Simulation summary

1. Zn$_{2}$Cd$_{3}$MgTe$_{6}$ (P3m1), biaxially strained by +2% in the (0001) plane, cell otherwise fixed: DFT-PBEsol average nearest-neighbor distance 2.757 Å, shortest Cd nearest-neighbour distance 2.817 Å, longest center-to-vertex distance in the Cd coordination polyhedron 2.831 Å
2. SnSTe (F-43m), in the unit cell of MoSTe: DFT-PBEsol average nearest-neighbor distance 2.623 Å, mean bond length between the Sn site and its 3 nearest neighbours 2.537 Å
3. Sr2PbTiO6 (P4mm), +4.5% shear strain between [110] and [001]: DFT-PBE average nearest-neighbor distance 2.093 Å, shortest Sr nearest-neighbour distance 2.513 Å
4. Cd$_{5}$S$_{3}$Se$_{2}$ (R3m), +1.5% axial strain along [0001] at fixed cross-section: DFT-PBEsol average nearest-neighbor distance 2.569 Å, shortest S nearest-neighbour distance 2.540 Å, longest center-to-vertex distance in the S coordination polyhedron 2.558 Å
5. SnZrPtSe$_{6}$, 2D form: DFT-PBEsol average nearest-neighbor distance 2.560 Å, z$_{max}$ − z$_{min}$ of the atomic positions 3.076 Å, a-axis length 6.428 Å, mean bond length between the Pt site and its 6 nearest neighbours 2.520 Å
6. Zn$_{3}$Mg$_{2}$O$_{5}$ (R3m), biaxially strained by -2.25% in the (11-20) plane, cell otherwise fixed: DFT-PBEsol average nearest-neighbor distance 1.943 Å, shortest Zn nearest-neighbour distance 1.945 Å, longest center-to-vertex distance in the Zn coordination polyhedron 1.953 Å
7. Bi2InSbS6, sheet: DFT (r2SCAN) average nearest-neighbor distance 2.663 Å, z$_{max}$ − z$_{min}$ of the atomic positions 6.464 Å, a-axis length 3.927 Å, cell length b 6.861 Å, mean first-shell distance at the S site 2.796 Å
8. CuSrO$_{2}$ (P4/mmm), in the unit cell of CaCuO$_{2}$: DFT-PBE average nearest-neighbor distance 2.083 Å, mean bond length between the Sr site and its 8 nearest neighbours 2.515 Å
9. tantalum carbide (P-6m2), in the unit cell of MoC: DFT-PBEsol average nearest-neighbor distance 2.181 Å, mean bond length between the Ta site and its 6 nearest neighbours 2.181 Å
10. CuNaSe (P4/nmm), +2% axial strain along [110] at fixed cross-section: DFT-PBEsol average nearest-neighbor distance 2.666 Å, shortest Cu nearest-neighbour distance 2.519 Å, longest center-to-vertex distance in the Cu coordination polyhedron 2.519 Å
11. Mo2Ni (P-3m1), on the lattice of Ru2Ni: DFT-PBEsol average nearest-neighbor distance 2.503 Å, mean bond length between the Mo site and its 12 nearest neighbours 2.634 Å
12. Pt$_{2}$RbCs$_{3}$Cl$_{12}$ (P-4m2), sheared by +6.75% between the [001] and [100] axes: DFT-PBE average nearest-neighbor distance 2.635 Å, shortest Pt nearest-neighbour distance 2.349 Å, longest center-to-vertex distance in the Pt coordination polyhedron 2.355 Å
13. Tl$_{3}$In$_{3}$LuMg (P-4m2), biaxially strained by +1% in the (001) plane, cell otherwise fixed: DFT-PBEsol average nearest-neighbor distance 3.242 Å, shortest Tl nearest-neighbour distance 3.242 Å, longest center-to-vertex distance in the Tl coordination polyhedron 3.350 Å
14. NbTaC$_{2}$ (P3m1), in the unit cell of TaNbN$_{2}$: DFT-PBE average nearest-neighbor distance 2.204 Å, mean bond length between the C site and its 6 nearest neighbours 2.211 Å
15. VHfSe$_{4}$ (P2/m), biaxially strained by +1.5% in the (100) plane, cell otherwise fixed: PBE+D3(BJ) average nearest-neighbor distance 2.560 Å, shortest Hf nearest-neighbour distance 2.643 Å, longest center-to-vertex distance in the Hf coordination polyhedron 2.649 Å
16. Mn2IrCoGe2 (P-6m2), +2% biaxial strain in the (0001) plane, other dimensions held: DFT-PBEsol average nearest-neighbor distance 2.466 Å, shortest Mn nearest-neighbour distance 2.511 Å, longest center-to-vertex distance in the Mn coordination polyhedron 2.781 Å
17. V$_{3}$W$_{2}$C$_{5}$ (I-4m2), in the unit cell of W$_{2}$Si$_{3}$C$_{5}$: DFT (r2SCAN) average nearest-neighbor distance 1.943 Å, mean bond length between the V site and its 4 nearest neighbours 1.927 Å
18. Zr6FeTe2 (P-62m), +1.5% shear strain between [0001] and [11-20]: DFT (r2SCAN) average nearest-neighbor distance 2.793 Å, shortest Zr nearest-neighbour distance 2.571 Å, longest center-to-vertex distance in the Zr coordination polyhedron 3.605 Å
19. Hf$_{3}$SrO$_{6}$ (P4/mmm), in the unit cell of SrTi$_{3}$O$_{6}$: DFT-PBEsol average nearest-neighbor distance 2.062 Å, mean first-shell distance at the Hf site 2.248 Å
20. SnHfP$_{2}$I$_{2}$ (Pm), biaxially strained by -3% in the (100) plane, cell otherwise fixed: PBE+D3(BJ) average nearest-neighbor distance 2.660 Å, shortest P nearest-neighbour distance 2.531 Å, longest center-to-vertex distance in the P coordination polyhedron 2.614 Å
21. rhombohedral lithium niobate (R3c), +2.4% axial strain along [0001] at fixed cross-section: DFT-PBE average nearest-neighbor distance 1.927 Å, shortest Li nearest-neighbour distance 2.107 Å, longest center-to-vertex distance in the Li coordination polyhedron 2.274 Å
22. vanadium disulfide, 2D form, in the unit cell of NbS$_{2}$: DFT-PBE average nearest-neighbor distance 2.416 Å, z$_{max}$ − z$_{min}$ of the atomic positions 2.905 Å, mean bond length between the V site and its 6 nearest neighbours 2.416 Å
23. HfPbN$_{2}$ (P4/nmm), in the unit cell of PbTiN$_{2}$: DFT (r2SCAN) average nearest-neighbor distance 2.065 Å, mean bond length between the Hf site and its 5 nearest neighbours 2.074 Å
24. MnFe3Ni4 (I4/mmm), +1.5% uniaxial strain along [001], other dimensions held: DFT-PBE average nearest-neighbor distance 2.542 Å, shortest Mn nearest-neighbour distance 2.542 Å, longest center-to-vertex distance in the Mn coordination polyhedron 2.547 Å